trigonal BaScPt3 (#164), (0001) slab by r²SCAN+rVV10 => specific surface energy 0.45 J/m^2
tetragonal VW4Ge (#139) by DFT-r2SCAN => mass per unit volume 14.95 g/cc, cohesive energy (E_coh) 6.79 eV per atom, N(E_F) 0.519 per eV per atom
NaSiB3 (R-3m) by r²SCAN+rVV10 => signed distance to the hull of all other phases (positive above) -59 meV atom⁻¹
Ir2Mo3O12 (R-3c) by DFT-r2SCAN => magnetic moment per atom 0.00 Bohr magnetons per atom
RaB2O4 (R-3) by r²SCAN+rVV10 => volume 14.9 Å³/atom
monoclinic NaZn2Ta2F15 (#13) by DFT-r2SCAN => formation energy per atom -3.18 eV per atom
Co5SiB2 (I4/mcm) by DFT-r2SCAN (remark: the magnetic order is undecided) => maximum magnetic moment on an individual atom 1.25 μB, magnetization 0.86 T, magnitude of the spin polarisation of the Fermi-level density of states 3 %, ferromagnetic stabilization energy relative to the lowest competing magnetic order 2 meV per magnetic atom
Pd5Se4 (P42/m) by DFT-r2SCAN => formation energy per atom -0.29 eV per atom
tetragonal AgZn2AlO4 (#121), (213) slab by DFT-r2SCAN (remark: may be polar) => specific surface energy 1.23 J/m^2
trigonal Mg3HfSn4I18 (#143) by DFT-HSE06 => theoretical band gap including spin-orbit coupling 2.41 eV, mass per unit volume 4.42 g/cc, signed distance to the hull of all other phases (positive above) 14 meV atom⁻¹
orthorhombic lanthanum dysprosium oxide (LaDyO3) (#62), (100) slab by DFT-r2SCAN (remark: 4f levels left out) => valence band maximum below the vacuum level 5.39 eV
orthorhombic Ta3MoS8 (#28) by r²SCAN+rVV10 => theoretical E_g 0.00 eV